First-principles data

Sc3Ir5B2 (P4/mbm) by r2SCAN → ΔH_f -1.0 eV per atom
MgScSe2 (P-3m1) by r2SCAN → ΔH_f -1.6 eV per atom
Pb₅Zr₃Ti₂O₁₅ (#160) by r2SCAN → ΔH_f -2.6 eV per atom
BaSr₂Ga₂ (#36) by r2SCAN+rVV10 → ΔH_f -0.4 eV per atom
La3Cu4Zn7 (C2/m) by r2SCAN → ΔH_f -0.3 eV per atom
La₃AgZn₃ (#44) by r2SCAN → ΔH_f -0.3 eV per atom
Ti₅Nb (#38) by r2SCAN → ΔH_f 0.1 eV per atom
InGa3Bi (C2/m) by r2SCAN → ΔH_f 0.1 eV per atom